Simulation summary

CaIrP [I4$_{1}$md], (100) facet, d$_{slab}$ = 8.3 Å / DFT (r2SCAN) / mean distance to the closest neighbouring atom: 2.474 Å / distance between the top and bottom atomic planes of the slab: 6.809 Å / shortest interatomic distance d$_{min}$: 2.196 Å
CdHg$_{3}$S$_{2}$Te$_{2}$ [R3m] / DFT (r2SCAN) / lattice parameter a: 4.417 Å / lattice constant c: 43.37 Å
SrCa$_{4}$Au$_{2}$, (001)-oriented slab, thickness t ≈ 8 Å (ordered-cell indices), Ba substitution at the outermost Ca sites / AM05 / work function Φ: 0.70 eV
GaAl$_{2}$P$_{2}$As [I$\bar{4}$m2], aluminum-site lead (Pb$_{\mathrm{Al}}$), 10% Pb substitution / DFT (LDA) / M$_{tot}$ per cell: 0.993 μ_B / maximum site-projected spin moment: 0.203 μ_B
Ce$_{2}$S$_{3}$ [Pnma] / MACE-MPA-0 (machine-learned potential) / E$_{form}$: -2.03 eV per atom; vs measured: Ce2S3 (phase not stated): formation enthalpy -284 kcal/mol (298 K)
Au$_{5}$Cu$_{4}$Ge [P4/mmm], (101) facet, d$_{slab}$ = 6.1 Å / DFT-PBEsol / mean distance to the closest neighbouring atom: 2.533 Å / distance between the top and bottom atomic planes of the slab: 5.491 Å / shortest interatomic distance d$_{min}$: 2.392 Å
TlIO$_{3}$ [R3m], neutral iodine on the thallium site (I$_{\mathrm{Tl}}$), calculated in a cell of 45 atoms / r²SCAN+rVV10 / M$_{tot}$ per cell: 2 μ_B / maximum site-projected spin moment: 1.199 μ_B
Cu$_{2}$HgSiS$_{4}$ [I$\bar{4}$2m], (100) facet, d$_{slab}$ = 13.5 Å / HSEsol+SOC / ionization energy: 6.37 eV
Ag$_{8}$In$_{2}$Sn [C2/m] / PET-MAD-S 1.6 (machine-learned potential) / V/N: 18.8 A^3/atom
TiIrGe [P$\bar{6}$m2], (11$\bar{2}$0) facet, d$_{slab}$ = 10.6 Å / r²SCAN+SOC / work function Φ: 4.62 eV
RaSnF₆ [R-3], (11-20) surface, 3.8 Å thick film / hybrid DFT (HSE06) / calculated direct band gap: 7.811 eV
ordered Sr$_{0.75}$Ca$_{0.25}$Al$_{2}$ [Cm], strontium-site zirconium (Zr$_{\mathrm{Sr}}$) (next to 12 Al, 1 Ca and 3 Sr), 1-in-9 replacement / DFT-PBEsol / substitutional energy: 0.19 eV